First-principles data

Task: estimate the r2SCAN result for an O atom (neighbours Ga at 1.84 Å (which has 4 O), Ga at 1.90 Å (4 O), Ga at 2.01 Å (5 O); 3.74 Å from the defect) at interstitial H (charge -1; as H on metal; nearest metals Ga at 1.5 Å, Ga at 1.9 Å, Ga at 2.9 Å, Ga at 3.2 Å and Ga at 3.3 Å) in a-Ga2O3 (remark: not checked against measurements; a learned potential made the glass; usually not the lowest form at this charge; without the cell's charged background, about 0.2 eV higher per unit of positive charge; with the core hole its sign may differ).
Answer: initial-state O 1s binding-energy shift (relative to its element's mean in the defect-free film) 0.08 eV and initial-state O 1s binding-energy shift (relative to the same atom without the defect) -0.83 eV

Task: estimate the r2SCAN result for an O atom (bonded to 1 In, 1 Ga and 2 Zn; to 2 In and 2 Zn without the defect; 1.90 Å from the defect) at an O vacancy (charge 0; the missing O was bonded to 2 In, 1 Ga and 1 Zn; nearest metals In at 1.9 Å, Zn at 2.0 Å, Ga at 2.0 Å, In at 2.1 Å and Zn at 3.3 Å) in a-InGaZnO4 (remark: not checked against measurements; a learned potential made the glass; with the core hole its sign may differ).
Answer: initial-state O 1s binding-energy shift (relative to its element's mean in the defect-free film) 0.13 eV and initial-state O 1s binding-energy shift (relative to the same atom without the defect) 0.20 eV

Task: estimate the r2SCAN result for an O atom (bonded to 2 In and 1 Ga; 2.99 Å from the defect) at an O vacancy (charge +2; the missing O was bonded to 1 In, 1 Ga and 2 Zn; nearest metals Zn at 1.9 Å, In at 2.4 Å, Zn at 2.8 Å, Ga at 2.8 Å and Ga at 3.6 Å) in amorphous phase of In-Ga-Zn-O with 2:1:1 cation stoichiometry (remark: not checked against measurements; a learned potential made the glass; includes a lasting rearrangement of the glass; without the cell's charged background, about 0.2 eV higher per unit of positive charge; with the core hole its sign may differ).
Answer: initial-state O 1s binding-energy shift (relative to its element's mean in the defect-free film) 0.42 eV and initial-state O 1s binding-energy shift (relative to the same atom without the defect) 0.20 eV

Task: estimate the r2SCAN result for an O atom (bonded to 3 In and 1 Ga; 3.97 Å from the defect) at interstitial H (charge +1; as a hydroxyl; nearest metals Ga at 2.4 Å, In at 2.4 Å, In at 2.7 Å, Zn at 2.8 Å and Zn at 3.0 Å) in amorphous phase of In-Ga-Zn-O with 2:1:2 cation stoichiometry (remark: not checked against measurements; a learned potential made the glass; without the cell's charged background, about 0.2 eV higher per unit of positive charge; with the core hole its sign may differ).
Answer: initial-state O 1s binding-energy shift (relative to its element's mean in the defect-free film) 0.23 eV and initial-state O 1s binding-energy shift (relative to the same atom without the defect) 0.10 eV

Q: What does r2SCAN give for an O atom (bonded to 4 Zn; to 1 In and 3 Zn without the defect; 3.88 Å from the defect) at an O vacancy (charge +2; the missing O was bonded to 1 In and 3 Zn; nearest metals Zn at 2.0 Å, Zn at 2.3 Å, In at 2.6 Å, Zn at 2.7 Å and Zn at 3.3 Å) in amorphous In-Zn oxide (In:Zn = 1:3) (remark: not checked against measurements; a learned potential made the glass; without the cell's charged background, about 0.2 eV higher per unit of positive charge; with the core hole its sign may differ)?
A: The initial-state O 1s binding-energy shift (relative to its element's mean in the defect-free film) is 0.59 eV and the initial-state O 1s binding-energy shift (relative to the same atom without the defect) is 0.43 eV.

Task: estimate the r2SCAN result for an O atom (neighbours Ga at 1.87 Å (which has 4 O), Zn at 1.91 Å (5 O), Zn at 2.15 Å (3 O), In at 2.37 Å (5 O); 3.12 Å from the defect) at an O vacancy holding one H (charge -1; as H on metal; the missing O was bonded to 2 In, 1 Ga and 1 Zn; nearest metals In at 2.1 Å, Zn at 2.1 Å, Ga at 2.1 Å, In at 2.2 Å and Zn at 3.3 Å) in amorphous phase of In-Ga-Zn-O with 2:1:3 cation stoichiometry (remark: not checked against measurements; a learned potential made the glass; metals trap two of the electrons, and in HSE06 such forms are almost never as stable as charge +1; includes a lasting rearrangement of the glass; without the cell's charged background, about 0.2 eV higher per unit of positive charge; with the core hole its sign may differ).
Answer: initial-state O 1s binding-energy shift (relative to its element's mean in the defect-free film) 0.22 eV and initial-state O 1s binding-energy shift (relative to the same atom without the defect) 0.49 eV

Task: estimate the r2SCAN result for an O atom (bonded to 3 In; 3.02 Å from the defect) at an O vacancy (charge +2; the missing O was bonded to 3 In and 1 Zn; nearest metals In at 2.3 Å, In at 2.3 Å, Zn at 2.6 Å, In at 2.6 Å and In at 3.7 Å) in amorphous phase of In-Ga-Zn-O with 5:1:3 cation stoichiometry (remark: not checked against measurements; a learned potential made the glass; without the cell's charged background, about 0.2 eV higher per unit of positive charge; with the core hole its sign may differ).
Answer: initial-state O 1s binding-energy shift (relative to its element's mean in the defect-free film) -0.24 eV and initial-state O 1s binding-energy shift (relative to the same atom without the defect) 0.15 eV

Q: What does r2SCAN give for an O atom (bonded to 1 Ga and 3 Zn; 3.00 Å from the defect) at interstitial H (charge -1; as H on metal; nearest metals Zn at 1.6 Å, Zn at 1.7 Å, Zn at 2.7 Å, Zn at 3.0 Å and Zn at 3.0 Å) in amorphous In-Ga-Zn oxide (In:Ga:Zn = 1:3:6) (remark: not checked against measurements; a learned potential made the glass; usually not the lowest form at this charge; without the cell's charged background, about 0.2 eV higher per unit of positive charge; with the core hole its sign may differ)?
A: The initial-state O 1s binding-energy shift (relative to its element's mean in the defect-free film) is 0.35 eV and the initial-state O 1s binding-energy shift (relative to the same atom without the defect) is 0.12 eV.

Q: What does r2SCAN give for an O atom (bonded to 1 In and 2 Ga; 3.57 Å from the defect) at an O vacancy (charge 0; the missing O was bonded to 1 In and 2 Ga; nearest metals In at 1.6 Å, Ga at 1.7 Å, Ga at 2.9 Å, In at 3.1 Å and Zn at 3.4 Å) in amorphous In-Ga-Zn oxide (In:Ga:Zn = 1:2:1) (remark: not checked against measurements; a learned potential made the glass; includes a lasting rearrangement of the glass; with the core hole its sign may differ)?
A: The initial-state O 1s binding-energy shift (relative to its element's mean in the defect-free film) is 0.49 eV and the initial-state O 1s binding-energy shift (relative to the same atom without the defect) is -0.21 eV.

Q: What does r2SCAN give for an O atom (bonded to 2 In and 1 Ga; 2.66 Å from the defect) at an O vacancy (charge +2; the missing O was bonded to 1 In and 2 Ga; nearest metals In at 2.2 Å, Ga at 2.7 Å, Ga at 2.8 Å, In at 3.3 Å and Ga at 3.5 Å) in amorphous phase of In-Ga-Zn-O with 1:4:1 cation stoichiometry (remark: not checked against measurements; a learned potential made the glass; without the cell's charged background, about 0.2 eV higher per unit of positive charge; with the core hole its sign may differ)?
A: The initial-state O 1s binding-energy shift (relative to its element's mean in the defect-free film) is -0.11 eV and the initial-state O 1s binding-energy shift (relative to the same atom without the defect) is 0.21 eV.

Task: estimate the r2SCAN result for an O atom (bonded to 1 Ga and 2 Zn; 3.90 Å from the defect) at an O vacancy holding one H (charge -1; as H on metal; the missing O was bonded to 1 In and 3 Ga; nearest metals Ga at 1.8 Å, Ga at 2.2 Å, In at 2.2 Å, Ga at 2.4 Å and Ga at 3.0 Å) in amorphous phase of In-Ga-Zn-O with 1:3:2 cation stoichiometry (remark: not checked against measurements; a learned potential made the glass; metals trap two of the electrons, and in HSE06 such forms are almost never as stable as charge +1; includes a lasting rearrangement of the glass; without the cell's charged background, about 0.2 eV higher per unit of positive charge; with the core hole its sign may differ).
Answer: initial-state O 1s binding-energy shift (relative to its element's mean in the defect-free film) -0.23 eV and initial-state O 1s binding-energy shift (relative to the same atom without the defect) 0.03 eV

Task: estimate the r2SCAN result for an O atom (bonded to 4 In; 3.06 Å from the defect) at an O vacancy (charge 0; the missing O was bonded to 4 In; nearest metals In at 1.9 Å, In at 2.1 Å, In at 2.3 Å, In at 2.3 Å and In at 3.4 Å) in amorphous phase of In-Ga-Zn-O with 10:1:1 cation stoichiometry (remark: not checked against measurements; a learned potential made the glass; with the core hole its sign may differ).
Answer: initial-state O 1s binding-energy shift (relative to its element's mean in the defect-free film) 0.32 eV and initial-state O 1s binding-energy shift (relative to the same atom without the defect) 0.14 eV